Calculated properties

Calculations on the (001) face of tetragonal Al<sub>6</sub>Ag (#139) (13.7 Å thick) with DFT-HSE06 (remark: doubtful) yield a workfunction of 4.32 eV. Calculations on the (11-20) face of rhombohedral Sn<sub>3</sub>Pt<sub>2</sub> (#167) (10.2 Å thick) with DFT-r2SCAN yield a workfunction of 4.26 eV. Calculations on the (100) surface of CoPtCu2 (I4/mmm) (7.3 Å film) with AM05 yield a workfunction of 4.68 eV. Calculations on the (10-10) face of rhombohedral AlInAg<sub>2</sub>Sc<sub>4</sub> (#166) (7.0 Å thick) with EV93 yield a workfunction of 3.19 eV. Calculations on the (11-20) face of hexagonal Sc<sub>3</sub>O (#182) (13.9 Å thick) with HSE12s yield a workfunction of 2.97 eV. Calculations on the (001) face of cubic PdSbF<sub>6</sub> (#225) (8.3 Å thick) with r2SCAN+SOC yield a workfunction of 6.59 eV. Calculations on the (110) face of tetragonal NiNb<sub>8</sub> (#139) (13.5 Å thick) with DFT-HSE06 yield a workfunction of 4.67 eV. Calculations on the (100) face of tetragonal AuPd<sub>8</sub> (#139) (16.5 Å thick) with SG4 yield a workfunction of 4.72 eV.